amorphous In-Ga oxide (In:Ga = 1:5), O atom (neighbours Ga at 1.84 Å (which has 4 O), Ga at 1.84 Å (4 O), Ga at 1.96 Å (5 O); 2.37 Å from the defect) at an O vacancy (charge +2; the missing O was bonded to 3 Ga; nearest metals Ga at 2.1 Å, Ga at 2.3 Å, Ga at 2.7 Å, Ga at 2.7 Å and Ga at 3.8 Å), 1 eV broadening, energy scale calibrated to ZnO's measured peak | r2SCAN with a full core hole (remark: such values missed their lab check; a learned potential made the glass) | E_onset (O K-edge, σ = 0.25 Mb) 532.60 eV | intensity-weighted mean energy of the O K-edge absorption (528–548 eV) 539.23 eV | position of the 1st of 2 absorption peaks at the O K edge 535.4 eV | position of the 2nd of 2 oxygen K-edge absorption peaks 541.3 eV
amorphous In-Ga-Zn-O (In:Ga:Zn = 2:3:1), O atom (neighbours Ga at 1.82 Å (which has 3 O), Zn at 1.97 Å (4 O), In at 2.26 Å (6 O); 1.74 Å from the defect) at an O vacancy (charge 0; the missing O was bonded to 1 In, 1 Ga and 1 Zn; nearest metals Ga at 1.4 Å, Zn at 2.0 Å, In at 2.0 Å, In at 3.3 Å and Zn at 3.4 Å), 1 eV broadening, energy scale calibrated to ZnO's measured peak | LAK with a full core hole on r2SCAN geometries (remark: such values missed their lab check; a learned potential made the glass) | E_onset (O K-edge, σ = 0.25 Mb) 531.36 eV | intensity-weighted mean energy of the O K-edge absorption (528–548 eV) 538.37 eV | position of the 1st of 4 absorption peaks at the O K edge 532.6 eV | position of the 2nd of 4 oxygen K-edge absorption peaks 534.8 eV | hν at O K-edge XAS peak 3 of 4 538.0 eV | O K-edge XANES peak energy (peak 4 of 4) 541.0 eV
a-InZnO (In:Zn = 2:1), mean spectrum of 8 random O atoms, defect-free, quenched sample 1, 1 eV broadening, energy scale calibrated to ZnO's measured peak | LAK with a full core hole on r2SCAN geometries (remark: such values missed their lab check; a learned potential made the glass) | E_onset (O K-edge, σ = 0.25 Mb) 531.39 eV | intensity-weighted mean energy of the O K-edge absorption (528–548 eV) 538.27 eV | X-ray energy at which the O K-edge absorption has its only peak 534.3 eV